{"compound": "Cs3RbAuI2Cl", "space_group": "Pm", "method": "DFT-r2SCAN", "remark": "doubtful", "hole effective mass (harmonic mean over directions) [mₑ]": 1.661}
{"compound": "monoclinic Ca3AsF3", "space_group": "P21/m", "method": "DFT (LDA)", "remark": "doubtful", "hole effective mass (harmonic mean over directions) [mₑ]": 0.591}
{"compound": "Cd2Si2PSbAs2", "space_group": "C2", "method": "HISS+SOC", "hole effective mass (harmonic mean over directions) [mₑ]": 0.190, "maximum zone-centre vibrational frequency of the computational cell [1/cm]": 476.9, "mixing enthalpy with respect to C2 Cd2Si2PAs3 and C2 Cd2Si2PSb3 [meV/atom]": 9.910}
{"compound": "tetragonal KRb3S2", "space_group": "P-4m2", "method": "DFT (LDA)", "hole effective mass (harmonic mean over directions) [mₑ]": 2.509}